Calculated properties

With vdW-DF2, we obtain for Au<sub>2</sub>CdSiS<sub>4</sub> (Pmn2<sub>1</sub>, #31) a heat of formation of -0.44 eV per atom.

With SG4, we obtain for CdZnSe2 (Pmc21) a heat of formation of -0.57 eV per atom.